DFT results

| Crystal | Space group | System | Method | Remark | Result |
|---|---|---|---|---|---|
| MgSiPAs | I2₁2₁2₁ | - | DFT-HSE06 | - | lattice parameter along the a axis 5.769 Å; b-axis length 5.846 Å; c lattice constant 10.42 Å; theoretical density 2.991 g/cc; average distance from each atom to its closest neighbor 2.355 Å; average distance d_avg from Si to the 4 nearest atoms 2.301 Å |
| CuBSe2 | C2/m | As substituting for Se (4-fold site), 1 in 16 | DFT-r2SCAN | - | density of states N(E) averaged over approximately E_F ± 0.4 eV 0.211 states/eV per atom |
| Ba₂Ti₁₃O₂₂ | Cmce | C-for-O substitution (C(O)) (site 5 of 7), 1-in-44 replacement | DFT-r2SCAN | - | lattice parameter along the a axis 11.65 Å; b-axis length 10.03 Å; c lattice constant 14.07 Å; average bond length at the dopant site (4 nearest neighbors) 1.961 Å; change in cell volume per atom 0.489 % |
| TiV2WN2 | Imm2 | (100) surface, 5.9 Å film | DFT-HSE06 | - | work function 3.88 eV |
| Mn2IrRhCo2Al2 | P-4m2 | In substituting for Ir, 1 in 4 | PBEsol+DMFT | - | largest screened d-shell local moment in the paramagnetic phase 3.588 Bohr magnetons; maximum equal-time d-shell moment 3.744 Bohr magnetons |
| Ge₂Si₃ | C2/c | (001) slab, d_slab = 9.3 Å, hydrogen termination | WC | - | ionisation energy 4.75 eV |
| LaPdCuGa | R3m | (11-20) surface, 8.7 Å film | WC | doubtful: it includes the strain energy of another functional's geometry | surface energy σ 1.21 J m-2 |
| Sr2Pt2Al3 | C2/m | (100) surface, 9.7 Å film | DFT-PBEsol | - | work function 3.06 eV |